Computed values

| Compound | Symmetry | Theory | Remark | Result | experimental value |
|---|---|---|---|---|---|
| Li2HfS3 | P-3m1, No. 164 | r²SCAN+rVV10 | - | net magnetization 0.00 μB/atom | - |
| NaNiMnO4 | P2_1/m, No. 11 | r²SCAN+rVV10 | - | computed Eg (direct) 0.61 eV | - |
| alpha-PrB3O6 | - | r²SCAN+rVV10 | - | mass per unit volume 4.38 g/cm^3; energy above the lowest-energy combination of other phases 10 meV atom⁻¹ | - |
| LiSiBO4 | I-4, No. 82 | r2SCAN meta-GGA | - | modulus of rigidity 68.8 GPa; Young's modulus 166 GPa | - |
| Cs2AgRhCl6 | Fm-3m | r²SCAN+rVV10 | - | computed energy gap 1.00 eV | - |
| Nd2FeAlO6 | P21/c | HSE06 hybrid DFT | 4f levels left out | computed energy gap 3.80 eV | - |
| AlSeBr | Pnma, No. 62 | HSE06+D3 | - | computed energy gap 4.00 eV | - |
| BaCoO3 | C2/c, No. 15 | r²SCAN+U | - | mass per unit volume 6.08 g/cm^3; energy above the lowest-energy combination of other phases -33 meV atom⁻¹ | BaCoO3 (BaNiO3 type, P63/mmc): density 6.1 g/cm³ |
| Ag2P2O7 | C2/m, No. 12 | r2SCAN meta-GGA | - | average volume per atom 12.7 Å³/atom | - |
| 1T-VCl2 | P-3m1 | r²SCAN+rVV10 | - | largest atomic magnetic moment 2.42 μ_B; μ0M 0.00 T; energy advantage of parallel spin alignment over the best alternative arrangement -57.2 meV per magnetic atom | - |
| K2NiPdF6 | Fm-3m | r²SCAN+U | - | enthalpy of formation -2.40 eV per atom | - |
| MnFeF5 | C2, No. 5 | r²SCAN+U | - | computed energy gap 1.82 eV | - |